When ZrSnB$_2$O$_6$ (R$\bar{3}$, no. 148) is calculated with r2SCANh, the average volume per atom is 12.1 Å³/atom.
We ran r²SCAN on barium tantalum oxide (Ba$_3$Ta$_2$O$_8$) (I4$_1$/a, no. 88) and found that its max. principal κ$_L$ (300 K, BTE, r2SCAN) is 1.47 W/(m·K).
We ran r2SCAN+U on Ca6AlCr3Si6O24 (C2/c) and found that its bulk elastic modulus is 163 GPa.
We ran strained cells' stresses (r2SCAN+rVV10) on Zn4TeS3 (Pmn21) (temperature: 600, bands: hse06, carriers: holes, doping: 19) and found that its P-wave modulus (AMSET input) is 114 GPa.
We ran HSE on gadolinium silver telluride (GdAgTe$_2$) (P$\bar{4}$2$_1$m, no. 113) and found that its theoretical direct band gap is 1.50 eV and its theoretical band gap in the presence of spin-orbit coupling is 1.47 eV.
When strontium niobium oxide (SrNb$_6$O$_{16}$) (Amm2, no. 38) is calculated with r2SCAN with the gap of HSE06, with independent particles, the largest principal refractive index at 450 nm is 2.71.
We ran r2SCAN+rVV10 on Mg3Te2Se (Cmc21) (temperature: 300) and found that its c-axis lattice thermal conductivity at 300 K from the Boltzmann transport equation with r2SCAN is 8.76 W/(m·K).
When iron copper germanide (Fe$_2$CuGe$_2$) (Pmma, no. 51) is calculated with r²SCAN, the elastic shear modulus is 72 GPa and the Young's modulus E is 179 GPa.